Simulation summary

crystal; case; method; remark; reaction energy of defect passivation against molecular Br₂, with the Fermi level half the band gap above the 4H-SiC valence band edge (positive if endothermic, negative if exothermic) [eV]; passivation reaction energy (negative if exothermic) from HBr, releasing 1/2 H₂, Fermi level at mid-gap of 4H-SiC [eV]
a C dangling bond (backed by three C, a C on a Si site of the top layer) with added Br near the interface of SiO2 on the polar faces of 4H-SiC (model 4); 1.1 Å into the 4H-SiC from interface 1, the Si face, (0001), of 4H-SiC against SiO2; r²SCAN; "one site in one model; the site was built around H, so may be tight; a lower structure may be missing; its depth differs with its charge; not checked against measurements"; -0.48; 0.05